Calculated properties

RuCaB [P4/nmm] by DFT (PBEsol) -> ω_log 19.4 meV, λ⟨ω²⟩ 301 meV²
SrRaSb [I4/mmm] by DFT (PBEsol) -> ω_log 6.2 meV, λ⟨ω²⟩ 15 meV²
MoGaGe [I4mm] by DFT (PBEsol) -> ω_log 17.6 meV, defect-free London length λL 61 nm, intrinsic coherence length ξ0 300 nm, spread of SC gap Δ(k) over the FS 52 %, λ⟨ω²⟩ 193 meV²
CaHg2 [P6/mmm] by DFT (PBEsol) -> ω_log 5.4 meV, defect-free London length λL 47 nm, intrinsic coherence length ξ0 1887 nm, λ⟨ω²⟩ 41 meV²
SrRa [Pm-3m] by DFT (PBEsol) -> ω_log 3.7 meV, λ⟨ω²⟩ 6 meV²
AuCu3-type In3Th by DFT (PBEsol) -> ω_log 10.4 meV, λ⟨ω²⟩ 42 meV²
SrPt3In2 [P6mm] by DFT (PBEsol) -> ω_log 9.2 meV, λ⟨ω²⟩ 31 meV²
CaF2-type Ga2Pt by DFT (PBEsol) -> ω_log 8.6 meV, defect-free London length λL 31 nm, intrinsic coherence length ξ0 480 nm, spread of SC gap Δ(k) over the FS 19 %, λ⟨ω²⟩ 110 meV²
Pt2YLiAs2 [P63/mmc] by DFT (PBEsol) -> ω_log 10.1 meV, defect-free London length λL 53 nm, intrinsic coherence length ξ0 221 nm, spread of SC gap Δ(k) over the FS 67 %, λ⟨ω²⟩ 123 meV²
Pd3CuH2 [P-4m2] by DFT (PBEsol) -> ω_log 20.7 meV, λ⟨ω²⟩ 702 meV²
TlAg2Ra [Pmma] by DFT (PBEsol) -> ω_log 6.1 meV, defect-free London length λL 54 nm, intrinsic coherence length ξ0 1264 nm, λ⟨ω²⟩ 27 meV²
cubic Laves phase Al2La by DFT (PBEsol) -> ω_log 14.9 meV, defect-free London length λL 67 nm, intrinsic coherence length ξ0 121 nm, spread of SC gap Δ(k) over the FS 25 %, λ⟨ω²⟩ 225 meV²
BaRa5 [Cmmm] by DFT (PBEsol) -> ω_log 4.0 meV, λ⟨ω²⟩ 6 meV²
Ag3GeTe4 [I-42m] by DFT (PBEsol) -> ω_log 5.9 meV, λ⟨ω²⟩ 40 meV²
Nb2B [Cmcm] by DFT (PBEsol) -> ω_log 23.5 meV, defect-free London length λL 42 nm, intrinsic coherence length ξ0 799 nm, λ⟨ω²⟩ 372 meV²
epsilon-NbN by DFT (PBEsol) -> ω_log 36.2 meV, λ⟨ω²⟩ 339 meV²
TaSrN2 [R-3m] by DFT (PBEsol) -> ω_log 23.4 meV, defect-free London length λL 50 nm, intrinsic coherence length ξ0 56 nm, spread of SC gap Δ(k) over the FS 21 %, λ⟨ω²⟩ 1106 meV²
Ga2RuLi [Fm-3m] by DFT (PBEsol) -> ω_log 10.5 meV, defect-free London length λL 39 nm, intrinsic coherence length ξ0 209 nm, spread of SC gap Δ(k) over the FS 33 %, λ⟨ω²⟩ 153 meV²
AlAuSr [P213] by DFT (PBEsol) -> ω_log 9.1 meV, λ⟨ω²⟩ 50 meV²
GaPd2Si [Fm-3m] by DFT (PBEsol) -> ω_log 9.5 meV, defect-free London length λL 38 nm, intrinsic coherence length ξ0 166 nm, spread of SC gap Δ(k) over the FS 52 %, λ⟨ω²⟩ 142 meV²
half-Heusler CdCuSb by DFT (PBEsol) -> ω_log 10.1 meV, λ⟨ω²⟩ 50 meV²
Ra2Pt2Ag [Immm] by DFT (PBEsol) -> ω_log 6.7 meV, λ⟨ω²⟩ 19 meV²
Cu2Ba [P6/mmm] by DFT (PBEsol) -> ω_log 10.3 meV, λ⟨ω²⟩ 32 meV²
BaRa [Pm-3m] by DFT (PBEsol) -> ω_log 4.5 meV, λ⟨ω²⟩ 7 meV²
SnOsZrLi [F-43m] by DFT (PBEsol) -> ω_log 16.2 meV, defect-free London length λL 61 nm, intrinsic coherence length ξ0 56 nm, spread of SC gap Δ(k) over the FS 26 %, λ⟨ω²⟩ 261 meV²
BeZrB [P-6m2] by DFT (PBEsol) -> ω_log 36.6 meV, defect-free London length λL 43 nm, intrinsic coherence length ξ0 1189 nm, λ⟨ω²⟩ 852 meV²
IrScSi2 [Pnma] by DFT (PBEsol) -> ω_log 23.9 meV, λ⟨ω²⟩ 153 meV²
Be2PdRu [Fm-3m] by DFT (PBEsol) -> ω_log 23.4 meV, defect-free London length λL 31 nm, intrinsic coherence length ξ0 4652 nm, λ⟨ω²⟩ 374 meV²
BeTiB [P-6m2] by DFT (PBEsol) -> ω_log 41.8 meV, defect-free London length λL 45 nm, intrinsic coherence length ξ0 4469 nm, λ⟨ω²⟩ 870 meV²
TlAuBa2 [Fm-3m] by DFT (PBEsol) -> ω_log 4.8 meV, defect-free London length λL 51 nm, intrinsic coherence length ξ0 664 nm, λ⟨ω²⟩ 25 meV²
BiAc2Po [R-3m] by DFT (PBEsol) -> ω_log 7.9 meV, λ⟨ω²⟩ 23 meV²
ScZrCd [I4mm] by DFT (PBEsol) -> ω_log 13.4 meV, λ⟨ω²⟩ 97 meV²